According to r2SCAN+rVV10, the reaction O-H* + AlMe2Cl → O-AlMeCl* + CH4 (first ligand exchange) on amorphous HfO2 with 6.7 OH per nm² (1.19 nm² cell) (remark: one patch of a glass that a learned potential made; other bonds change too) has a H-C distance at the transition state (a bond that the reaction forms) of 1.32 Å, a Al-O distance at the transition state (a bond that the reaction forms) of 1.77 Å, a O-H distance at the transition state (a bond that the reaction breaks) of 1.32 Å, a Al-C distance at the transition state (a bond that the reaction breaks) of 2.12 Å and a lower bound on the transition state's imaginary frequency of 912 cm-1.